At the r²SCAN+rVV10 level, the O interstitial at the 180° domain wall on (100) in polar orthorhombic (Pca21) HfO2 (with the tetragonal pattern reversed and the polar layers in register, charge -2, defect at (0, 0, 0.5) of the non-polar parent's cell, one defect per 51 Å² of wall) (remark: not checked against measurements; the interstitial leaves its cage as the wall passes; the defect changes its form as the wall passes; a layer can be half reversed, so the wall's places are only nominal; the extra O can hold its layer partly reversed; the wall slides freely from some places; uncorrected for its images' field, which can attract the wall) shows a binding energy of the defect to the domain wall, positive for attraction of 0.372 eV.